Simulation summary

According to r2SCAN meta-GGA, a Zn atom (bonded to 4 O; 3.28 Å from the defect) at interstitial H (charge -1; as H on metal; nearest metals Zn at 1.7 Å, In at 1.8 Å, Ga at 2.5 Å, Zn at 3.3 Å and Zn at 3.3 Å) in a-InGaZnO4 model prepared by cooling at 270 K/ps (remark: such values missed their lab check; a learned potential made the glass; usually not the lowest form at this charge) has a ⁶⁷Zn quadrupole coupling constant (C_Q) of -15.6 MHz and an electric field gradient asymmetry parameter of 0.69.
At the HSE06 hybrid DFT level, Pca2₁ Hf0.5Zr0.5O2 with 3.12% Mn on cation sites, compensated by vacancies on 1.56% of O sites (fully relaxed, single Zr16Hf15MnO63 SQS) (remark: not checked against measurements) shows a tr(ε∞)/3 of 4.52.
At the harmonic transition-state theory on rev-vdW-DF2 level, the Langmuir–Hinshelwood step IrF6* + BH2* → IrF5* + BH2F* on Ir(111) (remark: this method missed its lab check on barriers; a reactant or product has no intact minimum; further bonds break past the saddle) shows a log10(kf/s⁻¹) at 200 °C, per site at unit coverages of 8.4, a log10(kf/s⁻¹) at 300 °C, per site at unit coverages of 9.1 and a log10(kf/s⁻¹) at 400 °C, per site at unit coverages of 9.6.
At the r²SCAN+rVV10 level, the etch step Cl2(g) → Cl (on a further Si) + Cl (on a further Si), with the surface's Si-Si and Si-Si parted (the first reaction of Cl2 near the Ge-Si back bond of (*Si)GeCl3) on Si(111), with one H on each top Si atom (1.15 nm² cell) (remark: this method missed its lab check on barriers; another bond may react more easily) shows an activation energy from the adsorbed state of 0.65 eV, a transition-state energy relative to the separated reactants of 0.38 eV, a reverse barrier of 1.21 eV and an overall barrier height, max(Ej − Ei) for state j after state i of 0.65 eV.
At the ωB97M-V//ωB97X-D3(BJ) level, the gas-phase dissociative ionization e⁻ + IrH(PF3)4 → IrH(PF3)3 + PF3⁺ + 2 e⁻ (remark: not checked against measurements) shows a thermochemical reaction threshold ΔE(0 K) of 13.26 eV.
According to LAK on r²SCAN geometries, In-doped 3C-SiC (F-43m, 4.5×10²⁰ cm⁻³, 0.926% of C sites substituted) (regularly spaced neutral dopants, constrained to the pristine r2SCAN cell, no SO coupling) (remark: not checked against measurements; one dopant per cell can't show mixed charge states) has a number of free carriers per dopant atom in the host bands of 0.00.
At the r²SCAN+rVV10 level, the reaction O-H* + RuO4 → O-RuO3(OH)* on methylated amorphous SiO2 (a model of SiOCH), with 2.8 Si-CH3 and 1.4 OH per nm² (1.45 nm² cell) (remark: one patch of a glass that a learned potential made; the slab may have a lower form) shows a Bader net atomic charge of the reacting H at the saddle point of 0.65 e and a Bader net atomic charge of the reacting Ru at the saddle point of 2.44 e.
According to ωB97M-V//ωB97X-D3(BJ), the gas-phase dissociative ionization e⁻ + CH2=CMeCOOMe → CH3C(CH2)C(O)OCH2⁺ + H + 2 e⁻ (parent molecule: methyl methacrylate) has a thermochemical reaction threshold ΔE(0 K) of 11.20 eV.